Calculated properties

Crystal  Case  Theory  Remark  E_m (hop into adjacent W vacancy) [eV]
Bi at an W site in a-W₃₉Si₂₃N₃₈  mean over sites  PBEsol on r2SCAN geometries  not checked against measurements; a learned potential made the glass; some hops end in hardly any well; sites were chosen for an easy hop of the host's atom  1.36
P at an W site in a-W₅₀Si₂₀N₃₀  mean over sites  DFT-r2SCAN  not checked against measurements; a learned potential made the glass; some hops don't start from their lowest state; sites were chosen for an easy hop of the host's atom  0.77
In at an W site in a-WSi₂  mean over sites  DFT-r2SCAN  not checked against measurements; a learned potential made the glass; sites were chosen for an easy hop of the host's atom  0.95
Au at an W site in a-Ru₄₆W₂₈N₂₆  mean over sites  PBEsol on r2SCAN geometries  not checked against measurements; a learned potential made the glass; only 2 sites gave a value; sites were chosen for an easy hop of the host's atom  1.22
In at an W site in a-Ni₅₅W₄₅  mean over sites  DFT-r2SCAN  not checked against measurements; a learned potential made the glass; some hops end in hardly any well; only 1 site gave a value; sites were chosen for an easy hop of the host's atom  0.17
Zn at an W site in a-W₃₉Si₂₃N₃₈  mean over sites  PBEsol on r2SCAN geometries  not checked against measurements; a learned potential made the glass; some hops don't start from their lowest state; sites were chosen for an easy hop of the host's atom  0.60